formula	system	functional	remark	Ru 3d5/2 binding energy shift relative to the substrate peak [eV]	Ru 3d5/2 BE shift from the substrate line (initial-state part only) [eV]	final-state (screening) contribution to the Ru 3d5/2 binding energy shift from the substrate line [eV]
clean (110)-oriented RuAl surface	surface Ru atom (bonded to H, 6 Al and 4 Ru, and to S of the adsorbate; 0.2 Å above the adsorbate-free surface's top heavy atom) beside reacted MeSH (split into CH3S (on Ru) and H (on Ru)), surface coverage 1.00 nm⁻²	r2SCAN ΔSCF on r2SCAN+rVV10 geometries	its lab check passed, but had no case like this; other products may be lower	0.45	0.49	-0.04